| Formula | Case | Theory | Remark | Zn 2p chemical shift in binding energy, referenced to the average of all Zn sites in the defect-free film [eV] |
|---|---|---|---|---|
| InGaZnO4 (amorphous) | Zn atom (neighbours O at 1.98, 1.99, 1.99 and 2.05 Å; nearest metal Zn at 3.00 Å; 2.2 Å from the defect) at an O vacancy (charge +2; the missing O was bonded to 1 In, 1 Ga and 2 Zn; nearest metals Ga at 2.0 Å, Zn at 2.1 Å, Zn at 2.2 Å, In at 2.4 Å and Ga at 3.5 Å) | LAK ΔSCF on r²SCAN geometries | not checked against measurements; a learned potential made the glass; without the cell's charged background, about 0.2 eV higher per unit of positive charge | 0.79 |